Calculated properties

Calculations on a Zn atom (bonded to 5 O; 3.83 Å from the defect) at an O vacancy holding two H (charge 0; as two H on metals; the missing O was bonded to 3 In and 1 Zn; nearest metals Zn at 1.9 Å, In at 2.2 Å, In at 2.2 Å, In at 2.3 Å and Ga at 3.1 Å) in amorphous InGaZnO4 (cooled at 3 K/ps) with r²SCAN (remark: not checked against measurements; a learned potential made the glass; with the core hole its sign may differ) yield an initial-state Zn 1s binding-energy shift (relative to its element's mean in the defect-free film) of -0.10 eV and an initial-state Zn 1s binding-energy shift (relative to the same atom without the defect) of 0.02 eV.